Task: estimate the HSE06 result for Mg2CdSnSe4 (space group C2) (remark: doubtful: it includes the strain energy of another functional's geometry).
Answer: ΔE relative to the Pmm2 configuration 4.365 meV atom⁻¹

Task: estimate the PBEsol result for ordered HgGeSe0.5S0.5 (space group Fmm2).
Answer: ΔE relative to the Pmm2 configuration -3.449 meV atom⁻¹